Simulation summary

amorphous SiO2 surface with an OH density of 4.1 nm⁻², reaction O-H* + SiH4 → O-SiH3* + H2 (first ligand exchange), A = 1.45 nm² per surface cell / ωB97M-V//r2SCAN+rVV10 with a CCSD(T) cluster correction (remark: r2SCAN+rVV10 missed its lab check on barriers; one patch of a glass that a learned potential made) / activation energy from the adsorbed state 1.87 eV / ΔETS with reactants at infinite separation as reference 1.51 eV / reverse activation energy from the adsorbed products 2.42 eV / overall energy barrier including desorption (largest rise from any state to a later one) 1.87 eV
Si(100)-2×1 with the dangling bond of every dimer atom saturated by one F, etch step (*Si)2(*SiF)SiF + H2O(g) → (*Si)2SiF(OH) + *SiHF (H2O breaking the Si-Si dimer bond), simulation cell of 1.18 nm² / HSE06-D3(BJ)//r2SCAN+rVV10 (remark: r2SCAN+rVV10 missed its lab check on barriers) / activation energy from the adsorbed state 1.10 eV / saddle-point energy relative to the separated-reactant asymptote 0.68 eV / reverse activation energy 1.81 eV
Si0.5Ge0.5(100)-(2×1) surface, each dimer atom capped by one H, etch step (*Ge)2(*SiH)GeH + H2O(g) + H2O(g) → (*Ge)2(*SiH)Ge(OH) + H2(g) + H2O(g) (H2O replacing H, with a second H2O as the proton's relay), surface area of 1.22 nm² per cell / rev-vdW-DF2//r2SCAN+rVV10 (remark: r2SCAN+rVV10 missed its lab check on barriers; one random arrangement of the alloy) / activation energy from the adsorbed state 1.54 eV / saddle-point energy relative to the separated reactants 1.01 eV / reverse activation energy from the adsorbed products 1.55 eV / overall barrier including desorption (largest rise from any state to a later one) 1.54 eV
NH2/NH-terminated amorphous Si3N4 (4.3 NH2/nm², 4.3 NH/nm²), reaction Mo(CO)6 → Mo(CO)5* + CO, A = 1.16 nm² per cell / HSE06-D3(BJ)//r2SCAN+rVV10 (remark: r2SCAN+rVV10 missed its lab check on barriers; its edge-sharing tetrahedra may be unusually reactive; one patch of a glass that a learned potential made; the slab has a lower form) / activation barrier from the adsorbed state 1.16 eV / ΔE‡ relative to the separated reactants 0.49 eV